Computed values

With r²SCAN+D4, we obtain for a mercury atom occupying an indium lattice site in InGaAlN3 (Cc, #9) (sublattice concentration 1/6) a substitution energy of 3.85 eV.
With HSE06, we obtain for Cu2ZrSSeTe(001) surface (C2/m, #12) (d_slab = 14.0 Å) a theoretical band gap of 0.95 eV.